Simulation summary

| Crystal | Symmetry | System | Functional | Result |
|---|---|---|---|---|
| Zn<sub>2</sub>HfO<sub>4</sub> | C2/m, monoclinic | - | HSE06 | lattice constant a 11.18 Å; lattice constant b 3.246 Å; lattice constant c 5.185 Å; density 6.891 g/cm³; mean distance to the nearest neighbour 1.952 Å; β of the conventional cell 107.0 ° |
| CaPt<sub>2</sub>GaSi | P4/nmm, tetragonal | (100) face, 8.3 Å film | HSE06 | density of states within about 0.2 eV of the Fermi level 0.378 states/eV per atom |